Task: estimate the r2SCAN result for Be2Hg2STe3 in Pmm2.
Answer: electron effective mass 0.10 electron masses